First-principles data

a free-standing (001) film of 10 cation layers cut from rutile (P42/mnm) TiO2, 2×2 cell, with 8 HF taken up on each face per 84 Å² cell | r2SCAN on r2SCAN+rVV10 geometries (remark: not checked against measurements; sensitive to the arrangement of H) | magnitude of the difference between its faces' vacuum levels 0.03 eV